DFT results

| compound | space group | theory | result |
|---|---|---|---|
| orthorhombic Sr2PtSi3 | Fmmm, #69 | r²SCAN | Im ε_inter at ħω = 3 eV 12; Im ε_inter at ħω = 5 eV 5.7 |
| NiRh3Ga2 | P4/mmm | r²SCAN | Im ε_inter at ħω = 0.5 eV 29; Im ε_inter at ħω = 0.75 eV 25; Im ε_inter at ħω = 1 eV 29; Im ε_inter at ħω = 1.25 eV 25; Im ε_inter at ħω = 1.5 eV 28; Im ε_inter at ħω = 2 eV 30 |
| trigonal La3SbSe2 | P-3m1, #164 | r2SCAN+rVV10 | Im ε_inter at ħω = 3 eV 6.0; Im ε_inter at ħω = 5 eV 6.2 |
| monoclinic HfPd8In2 | C2/m, #12 | r²SCAN | Im ε_inter at ħω = 3 eV 15; Im ε_inter at ħω = 5 eV 6.9 |
| orthorhombic Y2Pt8B | Amm2, #38 | r²SCAN | Im ε_inter at ħω = 3 eV 13; Im ε_inter at ħω = 5 eV 7.0 |
| tetragonal Sc4OsGa3 | P4/mmm, #123 | r²SCAN | Im ε_inter at ħω = 3 eV 18; Im ε_inter at ħω = 5 eV 11 |
| Y3Au7Si4 | C2/m | r²SCAN | Im ε_inter at ħω = 3 eV 14; Im ε_inter at ħω = 5 eV 7.5 |
| La2Mg4RhPd | Amm2 | r²SCAN | Im ε_inter at ħω = 3 eV 9.8; Im ε_inter at ħω = 5 eV 5.1 |
| Y3Al2Si4 | C2/m | r²SCAN | Im ε_inter at ħω = 3 eV 12; Im ε_inter at ħω = 5 eV 9.1 |
| MoPt2GeSi2 | Pmc21 | r²SCAN | Im ε_inter at ħω = 0.5 eV 18; Im ε_inter at ħω = 0.75 eV 9.4; Im ε_inter at ħω = 1 eV 8.5; Im ε_inter at ħω = 1.25 eV 10; Im ε_inter at ħω = 1.5 eV 15; Im ε_inter at ħω = 2 eV 17 |
| tetragonal NiPdPtSn | P4/nmm, #129 | r²SCAN | Im ε_inter at ħω = 0.5 eV 60; Im ε_inter at ħω = 0.75 eV 39; Im ε_inter at ħω = 1 eV 35; Im ε_inter at ħω = 1.25 eV 24; Im ε_inter at ħω = 1.5 eV 20; Im ε_inter at ħω = 2 eV 16 |
| orthorhombic CaNiAg | Imma, #74 | r²SCAN | Im ε_inter at ħω = 3 eV 7.7; Im ε_inter at ħω = 5 eV 2.9 |
| YPt7Sn2P2 | I4/mmm | r²SCAN | Im ε_inter at ħω = 3 eV 13; Im ε_inter at ħω = 5 eV 7.0 |
| FeCo4 | I4/mmm | r²SCAN | Im ε_inter at ħω = 3 eV 18; Im ε_inter at ħω = 5 eV 4.3 |
| rhombohedral Ba3SrPd8 | R3m, #160 | r²SCAN | Im ε_inter at ħω = 0.5 eV 15; Im ε_inter at ħω = 0.75 eV 19; Im ε_inter at ħω = 1 eV 17; Im ε_inter at ħω = 1.25 eV 18; Im ε_inter at ħω = 1.5 eV 23; Im ε_inter at ħω = 2 eV 23 |
| hexagonal Ba2RhCuSb2 | P-6m2, #187 | r2SCAN+rVV10 | Im ε_inter at ħω = 0.5 eV 9.9; Im ε_inter at ħω = 0.75 eV 4.2; Im ε_inter at ħω = 1 eV 21; Im ε_inter at ħω = 1.25 eV 6.7; Im ε_inter at ħω = 1.5 eV 7.5; Im ε_inter at ħω = 2 eV 8.3 |